DFT results

Compound  Space group  System  Theory  Remark  Result  experimental value
Mo3Ni2N  P4132  neutral Mo vacancy, 24-atom cell, from the pure elements  HSE  doubtful: it includes the strain energy of another functional's geometry  energy of formation 2.98 eV  -
Na₂SiTeO₆  R3  F substitutional on O (F(O)) (4-fold site), 1 in 24  r²SCAN  -  total spin magnetic moment of the cell 1 μB; max. atomic spin moment ms 0.185 μB  -
AlY  Pm-3m  (110) surface, 7.6 Å film  SevenNet-l3i5 (machine-learned potential)  -  γ_surf 0.86 J/m^2  -
MgSc₂Au₄In  R-3m  -  GGA-PBEsol  without LO-TO splitting  highest phonon wavenumber at q = 0 (without LO–TO splitting) 263 cm-1  -
Rb₂TcF₆  P-3m1  neutral missing Rb atom (v(Rb)), 27-atom cell, from the pure elements  r²SCAN  -  energy of formation 3.88 eV  -
Ta₂Mo(10-10) slab  P-3m1  11.9 Å film  HSE  doubtful: it includes the strain energy of another functional's geometry  γ_surf 3.00 J/m^2  -
ScIn2AlN4  R-3m  neutral Al-on-In antisite, 32-atom cell  HSE  -  calculated largest energy gap near the Fermi level 2.890 eV; calculated energy gap between occupied and unoccupied states 2.890 eV  -
Ga₂S₂Te  I4₁md  C substitutional on Ga (C(Ga)), 1 in 16  r²SCAN  -  calculated largest energy gap near the Fermi level 0.710 eV; calculated energy gap between occupied and unoccupied states 0.710 eV  -
SnGe11  Pm  neutral O interstitial, 24-atom cell, Sn-rich  GGA-PBEsol  -  energy of formation -1.57 eV  -
Al4As3Sb  I-42m  Bi substituting for Sb, 1 in 4  PET-OMat-S (machine-learned potential)  -  ΔE_sub 0.64 eV  -
TiTa2Mo  Immm  -  r2SCAN+rVV10  -  density of states N(E) averaged over approximately EF ± 0.4 eV 1.092 states/eV per atom  -
ordered W₀.₂₅Mo₀.₇₅Se₂  Imm2  neutral missing Se atom (v(Se)) (site 2 of 4), 24-atom cell  r2SCAN+rVV10  -  average outward relaxation of the first-neighbor shell around the defect -0.043 Å; maximum atomic displacement in the host lattice 0.050 Å  -
YPt₂Cu  P4/mmm  Ni substitutional on Pt (Ni(Pt)), 1 in 16  SevenNet-l3i5 (machine-learned potential)  -  ΔE_sub 1.22 eV  -
TaVO5  Pnma  In substituting for V, 1 in 4  TPSSh  -  calculated largest energy gap near the Fermi level 1.583 eV; calculated energy gap between occupied and unoccupied states 0.710 eV; total spin magnetic moment of the cell 2 μB; max. atomic spin moment ms 0.593 μB  -
Na₄MgGe₂Se₆  C2  K substitutional on Na (K(Na)) (site 4 of 4), 1 in 8  GGA-PBEsol  -  calculated largest energy gap near the Fermi level 1.797 eV; calculated energy gap between occupied and unoccupied states 1.797 eV  undoped Na4MgGe2Se6 (C2): band gap 2.53 eV
Cs₃H₂F  P-3m1  neutral interstitial Li (Liᵢ), 24-atom cell  r2SCAN+D3(BJ)-ATM  doubtful: the moment doesn't fit the electron count, so bands are partly filled on this k-mesh  total spin magnetic moment of the cell 0.775 μB; max. atomic spin moment ms 0.031 μB  -